Simulation summary

Compound  Space group  Case  Functional  Remark  Result
amorphous phase of InGaZnO4 (270 K/ps quench)  -  Ga atom (bonded to 5 O at 1.83 to 2.17 Å), no defects, quench #1  r²SCAN with semicore states  such values missed their lab check; a learned potential made the glass  ⁷¹Ga NMR quadrupolar coupling parameter C_Q -17.7 MHz
bare W(110) surface  -  reaction HfCl4 → HfCl3* + Cl* at a full inhibitor layer of 1,3-diisopropylimidazol-2-ylidene (bound by IiPr → C9H15N2* + ½ H2; 1.3 per nm²), 1.48 nm² of surface per supercell  rev-vdW-DF2//r²SCAN+rVV10  not checked against measurements  ΔE_TS (vs. separated reactants) -2.04 eV; activation barrier from the adsorbed state 0.02 eV; transition-state destabilization by the inhibitor (positive if raised), inhibited minus uninhibited surface at their respective best sites 0.58 eV; ΔE_r for forming the adsorbed products from the non-interacting reactants -2.26 eV
AlN(0001) with 75% of the surface Al atoms bearing NH2 and 25% bearing NH3  -  reaction N-H* + Hf(NO3)4 → N-Hf(NO3)3* + HNO3, 1.00 nm² of surface per supercell  r²SCAN+rVV10  this method missed its lab check on barriers; a higher saddle may lie on the way; the polar slab has an unscreened field  ΔE_TS (vs. separated reactants) 0.98 eV
(011) orthorhombic Rh2Si surface  Pnma  outer planes as cut: Si2/Si2/Rh2/Rh2 at depths of 0.0/1.0/1.1/2.1 Å, axes: 5.5 × 3.9 × 7.4 Å  rev-vdW-DF2  not checked against measurements  work function φ 4.9 eV
additional H atom in a-Ta50N32O18  -  mean of the supercells, without zero-point correction  PBEsol on rescaled r²SCAN geometries  not checked against measurements; for H in metallic glasses such barriers are mostly above the measured ones; a learned potential made the glass  overall activation barrier per atom for permeation from H2 in the gas phase 0.45 eV; diffusivity activation energy (E_a) 1.10 eV
gas-phase reaction Sr(dmp)2 → Sr(dmp) + dmp  -  dmp: 3-dimethylaminopropyl  ωB97M(2)//PBE0-D3(BJ)  not checked against measurements  BDE_298 242.5 kJ mol⁻¹
α-Al2O3  R-3c  beryllium substitutional on aluminum, minimum-energy configuration at every charge state  r2SCAN meta-GGA  not checked against measurements  lowest principal elastic dipole moment at charge -1 and E_F = E_v (positive sign: defect expands the lattice) -2.2 eV; intermediate principal value of the elastic dipole tensor (positive = expansive) for charge state -1, Fermi level at the VBM 0.3 eV; maximum principal elastic dipole, charge -1, E_F − E_VBM = 0 (positive for expansion) 0.3 eV
aqueous species SiF3(OH)3²⁻  -  octahedral coordination, spin singlet  ωB97M-V/SMD//B3LYP-D4 with no outer waters  -  Si charge in Knizia's intrinsic atomic orbital scheme 1.91 e; mean q_IAO per F ligand -0.68 e; mean IAO fragment charge per hydroxido ligand -0.62 e; q_IAO(most positive H) 0.373 e
the gas-phase reaction Hf(CH3O)3Cp + C6H5OH → Hf(OC6H5)(CH3O)2Cp + CH3OH  -  second reactant: a molecular model of a phenolic hydroxyl; surface modeled: an oxidised carbon mask, or a resist  r²SCAN-D4//ωB97X-D3(BJ)  not checked against measurements  enthalpy change from reactants to products at 298 K -9.9 kJ mol⁻¹
the gas-phase dissociative ionization e⁻ + InMe2(OH2) → InMe(OH2)⁺ + CH3 + 2 e⁻  -  -  ωB97M-V//ωB97X-D3(BJ)  not checked against measurements  minimum energy thermochemically required for the reaction at 0 K 7.98 eV
gas-phase ion-pair formation e⁻ + AlMe(SiMe3) → AlMe⁺ + SiMe3⁻ + e⁻  -  -  ωB97M-V//ωB97X-D3(BJ)  not checked against measurements  minimum energy thermochemically required for the reaction at 0 K 8.10 eV
hexagonal ZnO  P63mc  glide on (0001) with slip vector 1/3[1-100], glide set, ε_⊥ = +3% (tension positive), work against the corresponding fixed normal stress included  HSE06 on r²SCAN geometries  not checked against measurements  unstable stacking energy, atoms relaxed only perpendicular to the fault plane 871 mJ/m²; generalised stacking fault energy at complete slip, with relaxation restricted to the normal direction 64.5 mJ/m²
fluorine-terminated m-ZrO2(-111) with a F surface density of 18.0 nm⁻²  -  ligand transfer F* + SiHCl(CH3)2 → Cl* + SiHF(CH3)2, which hands Cl to a top Zr atom (originally bonded to 5 F and 3 O), periodic surface cell, 1.33 nm² in area  transition-state theory on RPBE//r²SCAN+rVV10  r2SCAN+rVV10 missed its lab check on barriers; a lower path may exist; the starting site has a lower form; the surface is metastable, as it has a lower form  log10 of the rate per vacant site in s⁻¹ for barrier crossing from the gas phase, 1 Torr and 150 °C -25.1; log10 of the rate per vacant site in s⁻¹ for barrier crossing from the gas phase, 1 Torr and 250 °C -20.2; log10 of the rate per vacant site in s⁻¹ for barrier crossing from the gas phase, 1 Torr and 350 °C -16.9
the aqueous conversion of [TiO(C7H3NO4)(H2O)3] (pentagonal bipyramidal, singlet, ligand bound by 2 carboxyl O and 1 ring N) to [Ti(C7H3NO4)(OH)2(H2O)] (octahedral, singlet, ligand bound by 2 carboxyl O and 1 ring N)  -  balanced by liquid water; ligand, in any protonation state: dipicolinate  r²SCAN-D4/SMD//B3LYP-D4 with no outer waters  not checked against measurements  standard Gibbs energy change at 25 °C -9.6 kJ mol⁻¹
CCHCH2CCCH2CH2CHO_ads on iridium (211)  -  -  rev-vdW-DF2  this method missed its lab check  formation energy taking CH4(g), H2O(g) and H2(g) as reference states 6.16 eV
pristine Mo(110)  -  C atom (bonded to 3 H and O) of intact adsorbed SiMe3(OMe), coverage 0.89 × 10¹⁴ cm⁻²  r²SCAN ΔSCF on r²SCAN+rVV10 geometries  not checked against measurements  core-level C 1s binding-energy shift (relative to C bonded to 3 H and O in gaseous SiMe3(OMe), after adding the adsorbate-free surface's work function) -0.94 eV; initial-state part of the C 1s shift (relative to C bonded to 3 H and O in gaseous SiMe3(OMe), after adding the adsorbate-free surface's work function) 1.86 eV; final-state (screening) part of the C 1s shift (relative to C bonded to 3 H and O in gaseous SiMe3(OMe), after adding the adsorbate-free surface's work function) -2.80 eV
H3PO4-assisted Si-O hydrolysis step in aqueous etching of SiO2 (modeled by the SiF3-OSiH3 cluster)  -  associative attack at 1 molar etchant, with 3 more water molecules included explicitly  r²SCAN-D4/SMD//B3LYP-D4  this method missed its lab check; in ωB97M-V/SMD it lies below a neighboring minimum, so is no barrier from that side  ΔG of TS2 vs. separated reactants (H transfer, 25 °C) 7.5 kJ mol⁻¹; free energy of the third activated complex (H transfer) relative to the sum of the individual reactant free energies at 25 °C 15.7 kJ mol⁻¹
a-Si2N2O with NH2, OH and NH surface densities of 1.7, 3.4 and 3.4 nm⁻²  -  band of the scissor of NH2 bonded to Si (2 modes per cell), computational cell 1.2 nm² in area  GGA-PBEsol  not checked against measurements; one small patch, and a learned potential made the glass; rough, from few k-points  I_IR per cell (in-plane, x + y) 13 km/mol
amorphous In-Ga-Zn-O (In:Ga:Zn = 2:1:1)  -  O atom (bonded to 2 In and 1 Zn; 3.74 Å from the defect) at interstitial H (charge +1; as a hydroxyl; nearest metals Zn at 2.3 Å, In at 2.6 Å, In at 2.7 Å, In at 2.9 Å and In at 2.9 Å)  r2SCAN meta-GGA  not checked against measurements; a learned potential made the glass; without the cell's charged background, about 0.2 eV higher per unit of positive charge; with the core hole its sign may differ  initial-state O 1s core-level shift (CLS) from the mean O binding energy in the defect-free film -0.29 eV; initial-state O 1s core-level binding energy shift relative to the same atom in the defect-free structure 0.04 eV
Si-I  -  ruthenium interstitial, charge +1, spin 1/2, about D2d symmetry, nucleus: Si with 4 Si at 2.36 Å, 6.11 Å from the atom with the most spin, mean of 8 alike  HSE06 hybrid DFT  the isotropic part lacks core polarization  ²⁹Si Fermi contact term -1.44 MHz; b(²⁹Si) (A∥ = a + 2b) -0.57 MHz
monoclinic HfO2  -  complex formed by a carbon substitutional on oxygen and a carbon substitutional on oxygen, charge state +1, 3-fold coordinated O site, C1 symmetry  PBEsol at r²SCAN's lattice  -  bond length r(C–C) in the defect center 1.307 Å
gaseous MoOCl(NH2)  -  name: amidochlorooxomolybdenum  ωB97M-V//ωB97X-D3(BJ)  not checked against measurements; a ground state's spin is unsure  first vertical ionization energy 8.56 eV; adiabatic ionisation potential (AIP) 8.16 eV; VEA 1.33 eV; AEA 1.57 eV
hydrogenated amorphous silicon carbonitride (SiCN:H) with 39% H (modelled as Si36N22C28H54)  -  reaction Si-CH3 + H2S → Si-SH + CH4 of one molecule with one Si-CH3 bond, at one 1.85 Å bond picked as typical, with the attacked Si bonded to 1 H, 2 N and 1 C, and the leaving C to 3 H and 1 Si at angles of 110°, 111° and 111° to the bond  rev-vdW-DF2 on r²SCAN+rVV10 geometries  not checked against measurements; the glass is a bond-switching model  energy of the unreacted molecule adjacent to the bond vs. the isolated molecule and guest-free glass -0.48 eV
DEA reaction of an isolated Mo(N2) molecule yielding Mo⁻ and neutral N2  -  -  ωB97M-V//ωB97X-D3(BJ)  not checked against measurements  minimum energy thermochemically required for the reaction at 0 K -0.63 eV
Cl adsorbed on free-standing single-layer 2H-MoS2  -  -  r²SCAN+rVV10  -  ground-state charge for electron chemical potential at midgap 0.00 e
pair of neutral C and Cd atoms in vacuum  -  state: lowest found, energy reference: free atoms  scalar-relativistic LDA  not checked against measurements  energy relative to the separated atoms at R = 1 Å 43.13 eV; energy relative to the separated atoms at R = 1.1 Å 27.04 eV; energy relative to the separated atoms at R = 1.2 Å 16.75 eV; energy relative to the separated atoms at R = 1.3 Å 10.01 eV; energy relative to the separated atoms at R = 1.4 Å 5.571 eV; energy relative to the separated atoms at R = 1.5 Å 2.660 eV
pair of neutral Be and Br atoms in vacuum  -  lowest electronic state obtained, classical binary collision, repulsive part of the potential only, energy in the centre-of-mass frame  scalar-relativistic Hartree-Fock  not checked against measurements  momentum-transfer cross section at 100 eV 2.22 Å²; momentum-transfer cross section at 300 eV 1.12 Å²; momentum-transfer cross section at 1000 eV 0.478 Å²; momentum-transfer cross section at 3000 eV 0.181 Å²
I-covered Rh(111) surface at θ = 0.25 ML  -  -  r²SCAN+rVV10  the slab's magnetism may be an artefact; the added element's arrangement is assumed  work function φ 4.4 eV
amorphous Ta2O5 with 4.7 OH per nm²  -  reaction HfCpCl3 → Hf(C5H5)Cl2* + Cl* (HfCpCl3 = trichloro(cyclopentadienyl)hafnium), 1.27 nm² cell, gas at 10 Pa  transition-state theory on rev-vdW-DF2//r²SCAN+rVV10  this method missed its lab check on sticking probabilities; includes a surface proton's move; one patch of a glass that a learned potential made; the product can fall back, so it assumes a further step that takes 1 s; the saddle may be that of another motion; the slab has a lower form  base-10 logarithm of the per-site net rate in s⁻¹ at 150 °C, assuming no competing reactions -3.8; base-10 logarithm of the per-site net rate in s⁻¹ at 250 °C, assuming no competing reactions -3.0; base-10 logarithm of the per-site net rate in s⁻¹ at 350 °C, assuming no competing reactions -3.5; base-10 logarithm of the per-site net rate in s⁻¹ at 450 °C, assuming no competing reactions -4.9
the gas-phase dissociative electron attachment e⁻ + Zn(OH)(Me-amd) → Zn(OH)⁻ + Me-amd  -  Me-amd: N,N'-dimethylacetamidinato  PBE0-D3(BJ)//ωB97X-D3(BJ)  not checked against measurements  minimum energy thermochemically required for the reaction at 0 K 2.03 eV
clean Ru(0001) versus OH/NH-terminated β-Si3N4(0001) (6.0 and 6.0 nm⁻², respectively)  -  initial uptake of bis(ethylcyclopentadienyl)ruthenium after the inhibitor acetic acid (100 Pa; a layer with a one-molecule gap in each cell wherever it stays), p_precursor = 10 Pa  transition-state theory on optB88-vdW//r²SCAN+rVV10 (no better than guessing on published processes)  r2SCAN+rVV10 missed its lab check on sticking probabilities; first steps on ideal surfaces, not a film's selectivity; the slab has a lower form; this approach missed its lab check on selectivity; uptake on Ru(0001) is rough  log10 of the uptake rate on Ru(0001) over that on hydroxylated Si3N4 at 150 °C 9.9; log10 of the uptake rate on Ru(0001) over that on hydroxylated Si3N4 at 250 °C 6.7; log10 of the uptake rate on Ru(0001) over that on hydroxylated Si3N4 at 350 °C 4.6
L12 Al3Lu  -  geometry optimized at the r²SCAN level  r²SCAN + spin-orbit coupling  -  average carrier speed at the Fermi level 10.4 ×10⁵ m/s